Compound  Space group  System  Method  Remark  Result
trigonal yttria  P-3m1, No. 164  keeping the Gd2O3 lattice  PBE  -  C11 197.8 GPa; C12 103.2 GPa; C13 69.66 GPa; C33 146.2 GPa; C44 62.46 GPa
trigonal vanadium(II) bromide  P-3m1, No. 164  keeping the VI2 lattice  PBE+D3(BJ)  -  C11 45.04 GPa; C12 3.14 GPa; C13 -2.96 GPa; C33 -0.94 GPa; C44 2.79 GPa; largest on-site spin moment 2.668 μ_B
Ta2W2CN3  P3m1  -  MACE-MPA-0 (machine-learned potential)  -  C11 320.4 GPa; C12 332.9 GPa; C13 212.6 GPa; C33 371.7 GPa; C44 43.70 GPa
cubic LaTh  Pm-3m, No. 221  -  SevenNet-0 (machine-learned potential)  doubtful: the cell is unstable against strain in DFT  C11 25.87 GPa; C12 41.23 GPa; C44 7.69 GPa
rhombohedral copper antimony ditelluride  R3m, No. 160  -  PET-OMat-S (machine-learned potential)  -  C11 40.51 GPa; C12 33.80 GPa; C13 31.84 GPa; C33 64.32 GPa; C44 -13.15 GPa
tetragonal Zr2HfSiO8  I-4, No. 82  -  SevenNet-0 (machine-learned potential)  -  C11 225.8 GPa; C12 301.5 GPa; C13 123.2 GPa; C33 297.9 GPa; C44 -4.20 GPa
rhombohedral Hg2Ge2N3Cl3  R3, No. 146  -  PET-OMAD-S (machine-learned potential)  -  C11 146.8 GPa; C12 132.4 GPa; C13 39.70 GPa; C33 65.72 GPa; C44 -7.32 GPa
tetragonal NaBr2F  P4/mmm, No. 123  -  PBEsol  doubtful: the cell is unstable against strain in DFT  C11 52.97 GPa; C12 -1.40 GPa; C13 7.94 GPa; C33 110.1 GPa; C44 -6.18 GPa
rhombohedral AlYPAs  R3m, No. 160  -  PET-OMat-S (machine-learned potential)  -  C11 77.28 GPa; C12 34.79 GPa; C13 37.15 GPa; C33 121.6 GPa; C44 -4.76 GPa
cubic SnAuCu2  Fm-3m, No. 225  -  PET-OMat-S (machine-learned potential)  -  C11 95.50 GPa; C12 105.7 GPa; C44 37.67 GPa
rhombohedral SnCaNP  R3m, No. 160  -  PET-OMAD-S (machine-learned potential)  -  C11 68.08 GPa; C12 146.1 GPa; C13 55.86 GPa; C33 148.7 GPa; C44 36.60 GPa
rhombohedral Al2Cu3Ag3  R-3m, No. 166  -  PET-OMat-S (machine-learned potential)  -  C11 173.8 GPa; C12 86.03 GPa; C13 79.12 GPa; C33 131.1 GPa; C44 17.40 GPa
tetragonal AlLaPbO4  I4mm, No. 107  -  SevenNet-0 (machine-learned potential)  -  C11 207.3 GPa; C12 86.52 GPa; C13 96.29 GPa; C33 153.0 GPa; C44 -23.68 GPa
rhombohedral Bi2ZnGeO6  R3, No. 146  -  MACE-MPA-0 (machine-learned potential)  -  C11 182.1 GPa; C12 105.1 GPa; C13 27.40 GPa; C33 115.9 GPa; C44 19.28 GPa
cubic CuAl  Pm-3m, No. 221  -  PET-OMAD-S (machine-learned potential)  -  C11 112.1 GPa; C12 123.4 GPa; C44 61.64 GPa
Fe2Co3Pt3  R-3m  -  SevenNet-0 (machine-learned potential)  -  C11 317.3 GPa; C12 230.6 GPa; C13 149.9 GPa; C33 397.9 GPa; C44 20.31 GPa